Calculated properties

Calculations on the (101) surface of AuPtTi (P4/nmm) (9.3 Å slab) with DFT-HSE06 yield a calculated bandgap of 0.00 eV. Calculations on CsI2 (C2/m) with DFT-r2SCAN yield an incompressibility of 8 GPa. With HISS, we obtain for MoSi2V2 (P4/mbm) a near-Fermi-level density of states (DOS, window half-width ≈ 0.4 eV) of 0.410 states/eV per atom. With r²SCAN+D3(BJ)-ATM, we obtain for a freestanding sheet of CuC4N2H4Cl2 (C2/m) (2-layer) a hole effective mass (harmonic mean over directions) of 1.470 m₀ and a maximum local spin moment of 0.609 Bohr magnetons.